monoclinic hafnium(IV) oxide in P21/c, S_O–W_Hf complex, ground-state structure at each charge state q; hybrid DFT (HSE06) (remark: the supercell may bias an open shell's anisotropy; not checked against measurements); change in formation energy at a hydrostatic volume change of -1.5% (charge +1, Fermi level at the valence band top) 175 meV; change in formation energy at a hydrostatic volume change of +1.5% (charge +1, Fermi level at the valence band top) -200 meV; change in formation energy at -2% biaxial strain in the (001) plane (charge +1, Fermi level at the valence band top) 130 meV; change in formation energy at +2% biaxial strain in the (001) plane (charge +1, Fermi level at the valence band top) -242 meV; change in formation energy at -1% strain under uniaxial stress along [100] (charge +1, Fermi level at the valence band top) -12 meV; change in formation energy at +1% strain under uniaxial stress along [100] (charge +1, Fermi level at the valence band top) 5 meV